Calculated properties

We ran DFT (PBEsol) on rock-salt lanthanum monotelluride [#225] and found that its density is 6.786 g/cm³, its mean distance to the nearest neighbour is 3.195 Å, its lattice constant a is 6.389 Å and its mean distance from the Te site to its 6 nearest neighbours is 3.195 Å. Measurements on it find a density of 6.68 g/cm³ (cubic, theoretical density) and a = 6.409 Å (NaCl type).
We ran PET-MAD-S 1.6 (machine-learned potential) on rhombohedral MoCu5 [#167] (+3% (0001) biaxial strain) and found that its volume is 13 Å³ per atom.
When a two-dimensional structure of SnVS4 is calculated with DFT (PBE), the net magnetic moment is 0.1 μB per atom.
We ran PBE+D3(BJ) on monoclinic MoReTe4 [#8] (under uniaxial strain of -1.5% in the [010] direction) and found that its longest distance from Re to its first shell of neighbours is 3.338 Å and its mean transverse strain is 0.573 %.
We ran WC on Ga5Al3N8 [P3m1] (remark: doubtful: it includes the strain energy of another functional's geometry) and found that its formation energy is -0.9 eV per atom.
We ran GLLB-SC on tetragonal bismuth oxysulphide [#139] and found that its mean electron effective mass is 0.24 electron masses.
When BiAlO3 [R3m] is calculated with PBE0@PBE, the computed band gap is 4.8 eV.
When a sheet of WSSe is calculated with r2SCAN meta-GGA (remark: without LO-TO splitting), the highest zone-center phonon frequency is 419 cm⁻¹.
We ran PET-MAD-S 1.6 (machine-learned potential) on rhombohedral LaYScAlO6 [#146] (+2.4% biaxial strain parallel to (10-10), zero out-of-plane strain) and found that its energy relative to the unstrained cell is 14.38 meV/atom and its mean in-plane stress, positive in tension is 7.691 GPa.
When rhombohedral PbSi6C7 [#160] (-1.5% (0001) biaxial strain) is calculated with DFT (PBEsol), the strain normal to the (0001) plane is 0.389 %.
We ran DFT (PBE) on tetragonal AgCu2AuSn2 [#107] (at p = 1.5 GPa) and found that its computed band gap is 0.0 eV.
We ran Stillinger-Weber (force field) on a two-dimensional structure of ordered W0.5Mo0.5Se2 (+0.8% uniaxial strain along the shortest lattice vector) (remark: without LO-TO splitting) and found that its highest zone-center phonon frequency is 392 cm⁻¹.
When rock-salt caesium iodide (+1.5% (001) biaxial strain) is calculated with HSE06 hybrid DFT, the computed smallest direct gap is 4.942 eV. In the lab, unstrained CsI (Pm-3m) shows a band gap of 6.37 eV.
When Lu2PN [P4/mmm] is calculated with PET-OMat-S (machine-learned potential), the formation energy is -1.4 eV per atom.
We ran SevenNet-0 (machine-learned potential) on InAlO3 [R3c] (+1% biaxial strain in the (10-10) plane, other dimensions held) and found that its energy relative to the unstrained cell is 2.280 meV/atom and its mean in-plane stress, positive in tension is 3.402 GPa.
When CsGeI3 [Pnma] is calculated with r2SCAN meta-GGA (remark: doubtful), the energy relative to the P4/mbm structure is -4.53 meV/atom.
We ran PET-OMat-S (machine-learned potential) on monoclinic PtPdSi2 [#11] and found that its volume is 15 Å³ per atom.
When rhombohedral ordered In0.5Al1.5O3 [#146] is calculated with vdW-DF, the mean electron effective mass is 0.35 electron masses.
We ran DFT-LDA on PbBrI [P3m1] (-0.8% biaxial strain in the (0001) plane) and found that its lowest optical phonon at the zone centre (negative if imaginary) is 78.36 cm⁻¹.
When rhombohedral ordered Zn0.5Cd0.5SnO3 [#146] is calculated with DFT (PBE), the mean electron effective mass is 0.14 electron masses.
We ran optB88-vdW on 1T-molybdenum(IV) sulfide and found that its density of states within about 0.2 eV of the Fermi level is 0.422 states/eV per atom.
When tetragonal ordered W0.75Mo0.25O3 [#107] (under uniaxial strain of +1.6% in the [001] direction) is calculated with HSE06@PBE, the computed smallest direct gap is 1.988 eV.
When cubic Ba2ZrPbO6 [#225] (-3% biaxial strain parallel to (001), zero out-of-plane strain) is calculated with r²SCAN+rVV10 (remark: doubtful), the mean electron effective mass is 0.37 electron masses.
When ε-Ti2N [P42/mnm] (at 4 GPa) is calculated with DFT (PBEsol), the computed band gap is 0.0 eV.